As measured, HgSe (F-43m) has an ionisation energy of 5.8 eV (photoelectric threshold). Calculations on a (11-20)-oriented wurtzite HgSe surface (P63mc) (film 8.9 angstroms in thickness) with r2SCAN meta-GGA yield an IP of 5.7 eV. With PBE0@PBE, we obtain for the (001) surface of Hf2N2O (C2/c) (9.6 Å film) an IP of 3.8 eV. With HSE03, we obtain for a sheet of GeBi2S2Te2 (remark: doubtful: the step to a band edge, which was taken from another method's bands, may not hold here) an IP of 5.3 eV. With r2SCAN+D3(BJ), we obtain for a sheet of CdI2-type MgI2 (P-3m1) (2 layers) an IP of 6.7 eV. Calculations on an atomically thin sheet of As2Te3 (C2/m) (2L) with optB88-vdW yield an IP of 4.8 eV. With vdW-DF, we obtain for a sheet of SiGe3H (with Cl for the outermost H) an IP of 5.8 eV. Calculations on the (100) surface of HInO2 (Pmn21) (8.2 Å film) with AM05 yield an IP of 6.1 eV. With r2SCAN+D3(BJ), we obtain for an atomically thin sheet of B4N3P (R-3m) (3L) (remark: doubtful) an IP of 6.0 eV. Calculations on the (11-20) facet of magnesium zinc oxide MgZnO2 (P3m1) (film 4.9 angstroms in thickness) with DFT-LDA yield an IP of 5.8 eV. Calculations on the (100) facet of scandium gallium nitride Sc3Ga2N5 (C2/m) (film 9.0 angstroms in thickness) with DFT (PBEsol) yield an IP of 4.4 eV. Experimentally, the (110) surface of ZnSe (F-43m) has an ionisation energy of 6.82 eV ((110) face, photothreshold). Calculations on the (110) facet of zinc selenide ZnSe (film 13.9 angstroms in thickness) with DFT (PBEsol) yield an IP of 5.7 eV. Calculations on a (100)-oriented TeSe surface (C2) (film 22.3 angstroms in thickness) with DFT (PBE) yield an IP of 4.9 eV. Calculations on a (100)-oriented GeSc2SeTe3 surface (Imm2) (film 5.8 angstroms in thickness) with DFT-LDA yield an IP of 5.3 eV. Calculations on an atomically thin sheet of 1T-SnSe2 (P-3m1) (layer number N = 1) with r2SCAN meta-GGA yield an IP of 6.3 eV. With HSE06@PBE, we obtain for the (110) surface of HfSnO4 (C2/m) (11.3 Å film) an IP of 8.6 eV. Calculations on an atomically thin sheet of MoSeTe (P63mc) (layer number N = 1) with HSE06@PBE (remark: doubtful) yield an IP of 4.9 eV. Calculations on the (010) facet of aluminum indium gallium arsenide AlInGa4As6 (Cm) (film 12.2 angstroms in thickness) with DFT-LDA yield an IP of 5.1 eV. Calculations on a (11-20)-oriented Cs2HF surface (R-3m) (film 8.8 angstroms in thickness) with HSE06@PBE yield an IP of 3.8 eV. With PBE+D3(BJ), we obtain for an atomically thin sheet of Pd3P2S8 (P-3m1) (2L) an IP of 6.2 eV. With revTPSS, we obtain for a film with its surfaces parallel to the (0001) planes of SiO2 (ca. 9 Å thick, outermost oxygen exchanged for selenium) an IP of 6.6 eV. Calculations on a (11-20)-oriented Ca2Cl3Br surface (P-6m2) (film 9.4 angstroms in thickness) with PBE+D3(BJ) yield an IP of 5.9 eV. With DFT-LDA, we obtain for the (11-20) facet of tin silicide SnSi3 (P3m1) (hydrogen-terminated film, 8.0 Å thick) an IP of 4.8 eV. With DFT (PBE), we obtain for a (100)-oriented tetragonal perovskite SrHfO3 surface (film 8.7 angstroms in thickness) an IP of 5.9 eV. With PBE+D3(BJ), we obtain for a (110)-oriented chalcopyrite AgGaS2 surface (film 10.0 angstroms in thickness) an IP of 6.0 eV. With DFT-LDA, we obtain for the (001) surface of Ta2O5 (C2/m) (6.9 Å film) an IP of 6.7 eV. With DFT (PBE), we obtain for a (010)-oriented Zn2SSe surface (Pmc21) (film 13.7 angstroms in thickness) an IP of 5.7 eV. With DFT-LDA, we obtain for a (010)-oriented marcasite-type OsP2 surface (film 11.8 angstroms in thickness) an IP of 5.6 eV. Calculations on a (010)-oriented CsHClF surface (Ima2) (film 3.4 angstroms in thickness) with DFT-LDA yield an IP of 6.5 eV. With DFT-LDA, we obtain for the (100) facet of hafnium titanium oxide HfTiO4 (I-4m2) (film 5.8 angstroms in thickness) an IP of 6.9 eV. Calculations on the (0001) surface of Y2O3 (R-3c) (5.0 Å film) with HSE06@PBE yield an IP of 4.5 eV. With DFT (PBEsol), we obtain for the (11-20) facet of lead tin telluride Pb4SnTe5 (R-3m) (film 4.5 angstroms in thickness) an IP of 4.6 eV. Calculations on the (100) facet of sodium lithium cobalt oxide Na2LiCo3O6 (C2/m) (film 18.9 angstroms in thickness) with DFT (PBE) yield an IP of 3.1 eV.